Computed values

crystal & space group & system & method & remark & result \\
\hline
Cs2UO4 & Cmmm & - & r2SCAN+D4 & - & hole mass (harmonic mean over directions) 2.464 m_e \\
CaPS$_{3}$ & #148 & - & rev-vdW-DF2 & - & hole mass (harmonic mean over directions) 1.428 m_e \\
BaSrCl4 & P4/mmm & +1.6% biaxial strain in the (110) plane & TASK & - & hole mass (harmonic mean over directions) 1.241 m_e \\
CB$_{4}$Cl$_{6}$O & #160 & pressurized to 0.5 GPa & r2SCAN+D3(BJ) & doubtful & hole mass (harmonic mean over directions) 5.885 m_e \\
Al2SSe2 & Cc & +1% uniaxial strain along [001], other dimensions held & r2SCAN & - & hole mass (harmonic mean over directions) 1.713 m_e; energy relative to the unstrained cell 0.608 meV/atom; uniaxial stress, positive in tension 0.850 GPa \\
SnY$_{2}$Te$_{4}$ & #8 & pressurized to 2 GPa & GLLB-SC & - & hole mass (harmonic mean over directions) 0.609 m_e \\
hexagonal mercury(II) oxide & - & biaxial ε$_{∥}$ = -1.5%, (10$\bar{1}$0) plane & r2SCAN+D4 & doubtful & hole mass (harmonic mean over directions) 1.627 m_e \\
Al$_{4}$GaBSb$_{6}$ & #156 & - & HSEsol & doubtful: the gap is so narrow that the bands may be inverted & hole mass (harmonic mean over directions) 0.134 m_e \\
PbGe$_{3}$Se$_{2}$Te$_{2}$ & #42 & at the lattice parameters of Sn$_{3}$PbSe$_{2}$Te$_{2}$ & PBEsol & - & hole mass (harmonic mean over directions) 0.156 m_e \\
TlSc$_{2}$RbSe$_{4}$ & #187 & at the lattice parameters of RbY$_{2}$TlSe$_{4}$ & rSCAN & - & hole mass (harmonic mean over directions) 0.674 m_e \\
C$_{16}$H$_{11}$BrO & #1 & - & r2SCAN+rVV10 & - & hole mass (harmonic mean over directions) 2.493 m_e \\
Bi$_{4}$As$_{2}$Se$_{3}$ & #164 & - & r2SCAN+D3(BJ) & - & hole mass (harmonic mean over directions) 0.252 m_e \\